First-principles data

compound	symmetry	case	functional	remark	result
AlC6ReW4	R-3m, no. 166	no spin	r²SCAN	-	volume 10.1 Å³/atom
Ca3FeO5	Immm, no. 71	-	r2SCAN+U	the magnetic order is undecided	net magnetic moment 0.44 μB/atom
PbZnF6	R-3	-	GGA-PBE	-	net magnetic moment 0.00 μB/atom
ILuO4Y2	Cmc21, no. 36	-	HSE	-	computed least direct gap 5.58 eV; density 6.47 g/cm³
Ca2CoEuO5	P4mm, no. 99	-	r²SCAN	-	shear modulus 82 GPa; Young's modulus 209 GPa
Os3Ta3V2	Pmm2, no. 25	-	r²SCAN	-	density 16.33 g/cm³; cohesive energy 7.51 eV/atom; states at Fermi level 0.51 per eV per atom
indium sulfide bromide	P21/c, no. 14	-	r²SCAN	-	formation energy -0.88 eV/atom
AgF6MoRb2	Fm-3m, no. 225	-	r2SCAN+U	the magnetic order is undecided	net magnetic moment 0.30 μB/atom
CdCu2HfTe4	P-42m, no. 111	-	r2SCAN with spin-orbit coupling	-	split-off energy of the valence edge in r2SCAN 0.240 eV; spin splitting at the valence edge in r2SCAN 0.000 meV; Rashba coefficient of the valence edge in r2SCAN 0.02 eV Å; spin splitting at the conduction edge in r2SCAN 26 meV; Rashba coefficient of the conduction edge in r2SCAN 0.41 eV Å
Co4O8Rb	P-1, no. 2	-	r²SCAN	-	formation energy -1.32 eV/atom
CsFeO2	Pca21, no. 29	-	HSE	-	computed least direct gap 4.87 eV; density 4.91 g/cm³
Mg2In6Bi	P-31m	-	GGA-PBE	-	computed band gap 0.00 eV